crystal; symmetry; method; result; measured
GeNF; P213; r2SCAN; "high-frequency dielectric constant 3.95; wavenumber of the softest optical phonon 134 cm-1; frequency of the highest optical mode at the Γ point (LO–TO splitting included) 877 cm-1; spectral width with ε′ < 0 between 770 and 1250 cm⁻¹ 89 cm-1"; -
rhombohedral BaTiO₃; -; r2SCAN; "high-frequency dielectric constant 5.25; lowest zone-center optical phonon frequency 170 cm-1; frequency of the highest optical mode at the Γ point (LO–TO splitting included) 708 cm-1; average frequency of the IR-active modes 224 cm-1"; BaTiO3 (P4mm): electronic permittivity 5.76 (approximate, square of visible refractive index 2.4)
Li₃TlCl₆; #12; r2SCAN; high-frequency dielectric constant 3.30; -
TiRuTe; F-43m; r2SCAN; "high-frequency dielectric constant 17.19; wavenumber of the softest optical phonon 207 cm-1; frequency of the highest optical mode at the Γ point (LO–TO splitting included) 302 cm-1; maximum principal refractive index n_max 4.15; mean Born effective charge Z* of ruthenium -6.46 e"; -
Cs₂KBiCl₆; #148; r2SCAN; high-frequency dielectric constant 2.80; -
PbDy2Si2S8; C2/c; r2SCAN; "high-frequency dielectric constant 6.05; lowest zone-center optical phonon frequency 29 cm-1; frequency of the highest optical mode at the Γ point (LO–TO splitting included) 566 cm-1"; -
KNaV₂O₆; #15; r2SCAN; "high-frequency dielectric constant 3.09; wavenumber of the softest optical phonon 47 cm-1; frequency of the highest optical mode at the Γ point (LO–TO splitting included) 1018 cm-1; reciprocal effective permittivity for polarons (1/ε∞ − 1/ε0) 0.174"; -
LuAlO₃; #62; r2SCAN; high-frequency dielectric constant 3.82; -
MgTa2O6; P42/mnm; r2SCAN; "high-frequency dielectric constant 4.69; wavenumber of the softest optical phonon 25 cm-1; frequency of the highest optical mode at the Γ point (LO–TO splitting included) 891 cm-1"; -
NaAuSe; #51; r2SCAN; "high-frequency dielectric constant 5.69; lowest zone-center optical phonon frequency 34 cm-1; frequency of the highest optical mode at the Γ point (LO–TO splitting included) 255 cm-1"; -
zinc-blende CuBr; -; r2SCAN; high-frequency dielectric constant 5.12; electronic permittivity 4.4 (optical dielectric constant)
CsV3O6(SeO3)(TeO3); P63; r2SCAN; "high-frequency dielectric constant 4.41; lowest zone-center optical phonon frequency 51 cm-1; frequency of the highest optical mode at the Γ point (LO–TO splitting included) 971 cm-1; average frequency of the IR-active modes 149 cm-1"; -